First-principles data

With DFT (r2SCAN), we obtain for CuGaTiSe3 [Cmcm] a plasma frequency of 0.66 eV, a rms Fermi velocity of 2.24 ×10⁵ m/s, a resistivity times mean free path of 292 ×10⁻¹⁶ Ω m², a lowest plasma frequency of 0.20 eV, a highest plasma frequency of 1.01 eV and a resistivity times mean free path along best axis of 131 ×10⁻¹⁶ Ω m².

With DFT (r2SCAN), we obtain for monoclinic Pa2Pu3ZrN6 [C2/m] a plasma frequency of 2.60 eV, a rms Fermi velocity of 3.45 ×10⁵ m/s, a resistivity times mean free path of 28.1 ×10⁻¹⁶ Ω m², a lowest plasma frequency of 2.25 eV, a highest plasma frequency of 3.14 eV and a resistivity times mean free path along best axis of 21.2 ×10⁻¹⁶ Ω m².

With DFT (r2SCAN), we obtain for monoclinic Hf3ZrO [Cm] a plasma frequency of 2.38 eV, a rms Fermi velocity of 2.76 ×10⁵ m/s, a resistivity times mean free path of 25.5 ×10⁻¹⁶ Ω m², a lowest plasma frequency of 1.85 eV, a highest plasma frequency of 2.78 eV and a resistivity times mean free path along best axis of 19.2 ×10⁻¹⁶ Ω m².

Calculations on monoclinic AgZn4Ga5 [C2/m] with DFT (r2SCAN) yield a plasma frequency of 7.34 eV, a rms Fermi velocity of 10.8 ×10⁵ m/s, a resistivity times mean free path of 10.7 ×10⁻¹⁶ Ω m², a lowest plasma frequency of 6.26 eV, a highest plasma frequency of 8.93 eV and a resistivity times mean free path along best axis of 7.80 ×10⁻¹⁶ Ω m².

Calculations on monoclinic HfZrAu6 [C2/m] with DFT (r2SCAN) yield a plasma frequency of 5.18 eV, a rms Fermi velocity of 6.30 ×10⁵ m/s, a resistivity times mean free path of 12.1 ×10⁻¹⁶ Ω m², a lowest plasma frequency of 4.43 eV, a highest plasma frequency of 5.60 eV and a resistivity times mean free path along best axis of 10.3 ×10⁻¹⁶ Ω m².

Calculations on cubic Ba2PdCmO6 [Fm-3m] with DFT (r2SCAN) yield a plasma frequency of 2.32 eV, a rms Fermi velocity of 3.37 ×10⁵ m/s, a resistivity times mean free path of 33.9 ×10⁻¹⁶ Ω m² and a spin polarisation of current of 100 %.

With r²SCAN+U, we obtain for tetragonal Fr2PuO5 [P4/mmm] a plasma frequency of 0.85 eV, a rms Fermi velocity of 1.20 ×10⁵ m/s, a resistivity times mean free path of 86.5 ×10⁻¹⁶ Ω m², a lowest plasma frequency of 0.23 eV, a highest plasma frequency of 1.43 eV and a resistivity times mean free path along best axis of 31.2 ×10⁻¹⁶ Ω m².

With DFT (r2SCAN), we obtain for orthorhombic Sr2RhIrN2 [Pmmm] a plasma frequency of 5.35 eV, a rms Fermi velocity of 8.08 ×10⁵ m/s, a resistivity times mean free path of 14.3 ×10⁻¹⁶ Ω m², a lowest plasma frequency of 1.57 eV, a highest plasma frequency of 6.76 eV and a resistivity times mean free path along best axis of 9.82 ×10⁻¹⁶ Ω m².

Calculations on Ca6Si2ON [Fm-3m] with DFT (r2SCAN) yield a plasma frequency of 2.76 eV, a rms Fermi velocity of 3.52 ×10⁵ m/s and a resistivity times mean free path of 26.2 ×10⁻¹⁶ Ω m².

With DFT (r2SCAN), we obtain for orthorhombic BaMg2Cu [Cmcm] a plasma frequency of 3.58 eV, a rms Fermi velocity of 4.74 ×10⁵ m/s, a resistivity times mean free path of 20.1 ×10⁻¹⁶ Ω m², a lowest plasma frequency of 2.52 eV, a highest plasma frequency of 4.30 eV and a resistivity times mean free path along best axis of 14.2 ×10⁻¹⁶ Ω m².

Calculations on orthorhombic HoAu3 [Pmmn] with DFT (r2SCAN) yield a plasma frequency of 4.84 eV, a rms Fermi velocity of 7.36 ×10⁵ m/s, a resistivity times mean free path of 16.7 ×10⁻¹⁶ Ω m², a lowest plasma frequency of 4.41 eV, a highest plasma frequency of 5.15 eV and a resistivity times mean free path along best axis of 14.4 ×10⁻¹⁶ Ω m².

Calculations on tetragonal CoNiSb [P4/nmm] with DFT (r2SCAN) yield a plasma frequency of 2.86 eV, a rms Fermi velocity of 2.09 ×10⁵ m/s, a resistivity times mean free path of 14.5 ×10⁻¹⁶ Ω m², a lowest plasma frequency of 1.85 eV, a highest plasma frequency of 3.25 eV and a resistivity times mean free path along best axis of 11.8 ×10⁻¹⁶ Ω m².

Calculations on triclinic Ni7PtSi8 [P-1] with DFT (r2SCAN) yield a plasma frequency of 4.33 eV, a rms Fermi velocity of 5.84 ×10⁵ m/s, a resistivity times mean free path of 16.4 ×10⁻¹⁶ Ω m², a lowest plasma frequency of 3.91 eV, a highest plasma frequency of 4.68 eV and a resistivity times mean free path along best axis of 15.3 ×10⁻¹⁶ Ω m².

With DFT (r2SCAN), we obtain for orthorhombic CaCu2In [Pmma] a plasma frequency of 5.30 eV, a rms Fermi velocity of 7.28 ×10⁵ m/s, a resistivity times mean free path of 13.7 ×10⁻¹⁶ Ω m², a lowest plasma frequency of 4.67 eV, a highest plasma frequency of 6.25 eV and a resistivity times mean free path along best axis of 9.95 ×10⁻¹⁶ Ω m².

With DFT (r2SCAN), we obtain for AgSnNb2S4 [P-3m1] a plasma frequency of 3.41 eV, a rms Fermi velocity of 6.31 ×10⁵ m/s, a resistivity times mean free path of 32.1 ×10⁻¹⁶ Ω m², a lowest plasma frequency of 1.65 eV, a highest plasma frequency of 4.01 eV and a resistivity times mean free path along best axis of 24.2 ×10⁻¹⁶ Ω m².

Calculations on Th2Ni17-type Y2Zn17 with DFT (r2SCAN) yield a plasma frequency of 4.06 eV, a rms Fermi velocity of 6.48 ×10⁵ m/s, a resistivity times mean free path of 20.8 ×10⁻¹⁶ Ω m², a lowest plasma frequency of 3.96 eV, a highest plasma frequency of 4.24 eV and a resistivity times mean free path along best axis of 19.6 ×10⁻¹⁶ Ω m².

Calculations on cubic NbCo4Ag [F-43m] with DFT (r2SCAN) yield a plasma frequency of 3.35 eV, a rms Fermi velocity of 2.37 ×10⁵ m/s, a resistivity times mean free path of 11.3 ×10⁻¹⁶ Ω m² and a spin polarisation of current of -8 %.

With DFT (r2SCAN), we obtain for Sc4InS2 [Cmcm] a plasma frequency of 2.70 eV, a rms Fermi velocity of 2.98 ×10⁵ m/s, a resistivity times mean free path of 20.9 ×10⁻¹⁶ Ω m², a lowest plasma frequency of 1.84 eV, a highest plasma frequency of 3.39 eV and a resistivity times mean free path along best axis of 13.6 ×10⁻¹⁶ Ω m².

With DFT (r2SCAN), we obtain for ScFeNiSi2 [I-4m2] a plasma frequency of 3.03 eV, a rms Fermi velocity of 2.90 ×10⁵ m/s, a resistivity times mean free path of 16.4 ×10⁻¹⁶ Ω m², a lowest plasma frequency of 2.96 eV, a highest plasma frequency of 3.17 eV and a resistivity times mean free path along best axis of 16.4 ×10⁻¹⁶ Ω m².

Calculations on rhombohedral Sc2InC [R-3m] with DFT (r2SCAN) yield a plasma frequency of 3.74 eV, a rms Fermi velocity of 6.28 ×10⁵ m/s, a resistivity times mean free path of 25.8 ×10⁻¹⁶ Ω m², a lowest plasma frequency of 1.12 eV, a highest plasma frequency of 4.51 eV and a resistivity times mean free path along best axis of 18.0 ×10⁻¹⁶ Ω m².

With DFT (r2SCAN), we obtain for tetragonal Y2Rh4Zn2B [I4/mmm] a plasma frequency of 4.11 eV, a rms Fermi velocity of 4.77 ×10⁵ m/s, a resistivity times mean free path of 15.2 ×10⁻¹⁶ Ω m², a lowest plasma frequency of 3.96 eV, a highest plasma frequency of 4.18 eV and a resistivity times mean free path along best axis of 15.2 ×10⁻¹⁶ Ω m².

With DFT (r2SCAN), we obtain for monoclinic Dy4Ni2InGe4 [C2/m] a plasma frequency of 2.53 eV, a rms Fermi velocity of 4.09 ×10⁵ m/s, a resistivity times mean free path of 33.2 ×10⁻¹⁶ Ω m², a lowest plasma frequency of 2.16 eV, a highest plasma frequency of 2.92 eV and a resistivity times mean free path along best axis of 26.0 ×10⁻¹⁶ Ω m².

Calculations on rhombohedral InTiS2 [R-3m] with DFT (r2SCAN) yield a plasma frequency of 4.43 eV, a rms Fermi velocity of 5.44 ×10⁵ m/s, a resistivity times mean free path of 15.6 ×10⁻¹⁶ Ω m², a lowest plasma frequency of 2.24 eV, a highest plasma frequency of 5.19 eV and a resistivity times mean free path along best axis of 11.8 ×10⁻¹⁶ Ω m².

Calculations on tetragonal HfTi2Fe3 [P4/mmm] with DFT (r2SCAN) yield a plasma frequency of 2.92 eV, a rms Fermi velocity of 4.55 ×10⁵ m/s, a resistivity times mean free path of 28.3 ×10⁻¹⁶ Ω m², a lowest plasma frequency of 2.35 eV, a highest plasma frequency of 3.16 eV and a resistivity times mean free path along best axis of 24.4 ×10⁻¹⁶ Ω m².

With DFT (r2SCAN), we obtain for monoclinic CaMg5Au6 [P2/m] a plasma frequency of 7.07 eV, a rms Fermi velocity of 11.2 ×10⁵ m/s, a resistivity times mean free path of 11.4 ×10⁻¹⁶ Ω m², a lowest plasma frequency of 6.89 eV, a highest plasma frequency of 7.20 eV and a resistivity times mean free path along best axis of 11.0 ×10⁻¹⁶ Ω m².

Calculations on orthorhombic Y2SiP [Cmcm] with DFT (r2SCAN) yield a plasma frequency of 2.76 eV, a rms Fermi velocity of 4.74 ×10⁵ m/s, a resistivity times mean free path of 31.6 ×10⁻¹⁶ Ω m², a lowest plasma frequency of 2.17 eV, a highest plasma frequency of 3.50 eV and a resistivity times mean free path along best axis of 18.9 ×10⁻¹⁶ Ω m².

Calculations on orthorhombic Ba3Sr2Ag3 [Cmcm] with DFT (r2SCAN) yield a plasma frequency of 1.93 eV, a rms Fermi velocity of 2.70 ×10⁵ m/s, a resistivity times mean free path of 39.4 ×10⁻¹⁶ Ω m², a lowest plasma frequency of 1.88 eV, a highest plasma frequency of 2.02 eV and a resistivity times mean free path along best axis of 34.0 ×10⁻¹⁶ Ω m².

Calculations on trigonal Y3GeS2 [P-3m1] with DFT (r2SCAN) yield a plasma frequency of 3.78 eV, a rms Fermi velocity of 6.54 ×10⁵ m/s, a resistivity times mean free path of 23.0 ×10⁻¹⁶ Ω m², a lowest plasma frequency of 3.44 eV, a highest plasma frequency of 3.94 eV and a resistivity times mean free path along best axis of 21.3 ×10⁻¹⁶ Ω m².

Calculations on Y3Au2Si3 [Cmcm] with DFT (r2SCAN) yield a plasma frequency of 2.75 eV, a rms Fermi velocity of 4.01 ×10⁵ m/s, a resistivity times mean free path of 28.4 ×10⁻¹⁶ Ω m², a lowest plasma frequency of 2.47 eV, a highest plasma frequency of 3.06 eV and a resistivity times mean free path along best axis of 23.5 ×10⁻¹⁶ Ω m².

With DFT (r2SCAN), we obtain for MnPd5Zn4 [P4/mmm] a plasma frequency of 4.33 eV, a rms Fermi velocity of 7.16 ×10⁵ m/s, a resistivity times mean free path of 19.7 ×10⁻¹⁶ Ω m², a lowest plasma frequency of 4.26 eV, a highest plasma frequency of 4.36 eV and a resistivity times mean free path along best axis of 19.6 ×10⁻¹⁶ Ω m².

With DFT (r2SCAN), we obtain for Y3IrAg2 [Cmmm] a plasma frequency of 4.21 eV, a rms Fermi velocity of 4.97 ×10⁵ m/s, a resistivity times mean free path of 14.6 ×10⁻¹⁶ Ω m², a lowest plasma frequency of 3.95 eV, a highest plasma frequency of 4.48 eV and a resistivity times mean free path along best axis of 13.2 ×10⁻¹⁶ Ω m².

Calculations on NiPdGaAl [P4mm] with DFT (r2SCAN) yield a plasma frequency of 7.30 eV, a rms Fermi velocity of 8.82 ×10⁵ m/s, a resistivity times mean free path of 8.26 ×10⁻¹⁶ Ω m², a lowest plasma frequency of 7.06 eV, a highest plasma frequency of 7.42 eV and a resistivity times mean free path along best axis of 8.00 ×10⁻¹⁶ Ω m².